Simulation summary

Compound; Symmetry; Method; Remark; Formation energy [eV/atom]; observed
TiSi3NbC5; P3m1, #156; LAK; doubtful: it includes the strain energy of another functional's geometry; -0.14; -
platinum nickel boride (PtNi7B4); Cmm2, #35; DFT-LDA; doubtful: it includes the strain energy of another functional's geometry; -0.34; -
francium sodium lithium sulfide (Fr2NaLiS2); P-4m2, #115; PET-MAD-S 1.6 (machine-learned potential); -; -1.25; -
molybdenum chromium aluminum carbide (Mo3CrAl2C2); P3m1, #156; GGA-PBEsol; -; -0.21; -
barium yttrium zirconium oxide (Ba2YZrO6); C2/m, #12; MACE-MPA-0 (machine-learned potential); -; -3.13; -
Mg3ZnHg2S4Se2; P1, #1; AM05; doubtful: it includes the strain energy of another functional's geometry; -0.84; -
vanadium tungsten silicide (V2WSi6); C222, #21; rMS-RPBEl; doubtful: it includes the strain energy of another functional's geometry; -0.41; -
Sr-In-Bi compound Sr2InBi5; Cmmm, #65; HSE; -; -0.45; -
Al2GaP2As; I4mm; r²SCAN; -; -0.22; -
GeC; P-6m2, #187; GGA-PBEsol; -; 1.52; -
SrMg2Zn2; I4/mmm; rev-vdW-DF2; doubtful: it includes the strain energy of another functional's geometry; -0.21; -
Au-Al compound Au7Al; I4/mmm, #139; HSE; doubtful: it includes the strain energy of another functional's geometry; -0.12; -
Co-Pt-Cu compound Co4PtCu4; I4/mmm, #139; GGA-PBEsol; -; 0.08; -
K2HgSnS2Te2; Fmm2, #42; PET-MAD-S 1.6 (machine-learned potential); -; -0.69; -
hafnium tantalum nitride (Hf3TaN); Pm-3m, #221; r²SCAN; -; -0.81; -
strontium iridium platinum oxide (Sr2IrPtO6); P-3m1, #164; GGA-PBEsol; -; -1.55; -
barium palladium germanide (BaPd3Ge); Imma, #74; vdW-DF-cx; doubtful: it includes the strain energy of another functional's geometry; -0.61; -
platinum palladium selenide (Pt3PdSe8); R-3m, #166; r2SCAN+D3(BJ); -; -0.40; -
Nb3CrC2N2; P3m1, #156; r²SCAN; -; -0.74; -
cubic CaTiO3; Pm-3m, #221; r²SCAN; -; -3.43; CaTiO3 (Pnma): formation enthalpy -1660.6 kJ/mol, or -3.4422 eV/atom (298 K)
Au3TeF8; C222, #21; GGA-PBEsol; -; -1.00; -
Rb3KIn4As4H4; R3m; HSE; -; -0.39; -
La-Ni-In compound LaNi2In; R-3m, #166; GGA-PBEsol; -; -0.37; -
LaPtPO; P4/nmm, #129; AM05; -; -1.92; -
neodymium copper silicide (NdCuSi); P4/nmm, #129; BEEF-vdW; doubtful: the cell isn't fully relaxed; -0.49; -
GaBP2; P3m1, #156; WC; -; -0.16; -
RbBaP; F-43m; RPA@r2SCAN; -; -0.76; -
Mn-In compound MnIn2; P4/mmm, #123; SCAN; doubtful: it includes the strain energy of another functional's geometry; -0.03; -
Sn3CdO4; R-3m; vdW-DF; doubtful: it includes the strain energy of another functional's geometry; -0.98; -
Pb2SO; Pmma, #51; r²SCAN; -; -0.72; -
TiSn3S4Te4; C2, #5; MACE-MPA-0 (machine-learned potential); -; -0.44; -
TaTcIrAl; P-43m; HSE; doubtful: it includes the strain energy of another functional's geometry; -0.94; -